cubic TiRu₂Ge in Fm-3m by HSE => lowest zone-centre optic mode frequency (negative when imaginary) 212.8 cm⁻¹
cubic Si₄GeSn₃ in P-43m by BLYP => lowest zone-centre optic mode frequency (negative when imaginary) 75.62 cm⁻¹
monoclinic InAlS₂ in C2/m by PET-OMAD-S (machine-learned potential) => lowest zone-centre optic mode frequency (negative when imaginary) 44.03 cm⁻¹
cubic Ti₄BN₃ in Pm-3m by GGA-PBEsol => lowest zone-centre optic mode frequency (negative when imaginary) 274.1 cm⁻¹
tetragonal Zr₄CuZn in P4/mmm, constrained to the Ti₄CuZn lattice by GGA-PBEsol => lowest zone-centre optic mode frequency (negative when imaginary) 74.20 cm⁻¹
orthorhombic Ba₅SSe₄ in Immm by GGA-PBEsol => lowest zone-centre optic mode frequency (negative when imaginary) 49.47 cm⁻¹, one-third of the trace of the high-frequency dielectric tensor 5.399, mean κ_lat (T = 300 K) 4.666 W/m-K, isotropic average of the lattice thermal conductivity tensor at 300 K in the absence of isotopic disorder 4.714 W/m-K, long-wavelength index of refraction (isotropic average) 2.324
tetragonal Sr₃Al₂Se₆ in I4/mmm by GGA-PBEsol => lowest zone-centre optic mode frequency (negative when imaginary) 31.66 cm⁻¹
trigonal CdMgSSe in P3m1 by r²SCAN => lowest zone-centre optic mode frequency (negative when imaginary) 25.85 cm⁻¹, one-third of the trace of the high-frequency dielectric tensor 4.839, long-wavelength index of refraction (isotropic average) 2.200